{"compound": "surface obtained by adding 10.6 H atoms per nm² to bare W(110)", "system": "recoil ejection of W from the surface, outward normal kick of 11.64 eV, W site with 10 W-W and 3 W-H bonds to the surface, 1.06 Å down from the uppermost atom, 0.85 nm² surface cell at 0 K, one trajectory", "method": "r²SCAN molecular dynamics", "outward z-displacement of W at time 161.51 fs [Å]": 3.51, "outward z-displacement of W at time 208.18 fs [Å]": 4.02, "outward z-displacement of W at time 261.05 fs [Å]": 4.51}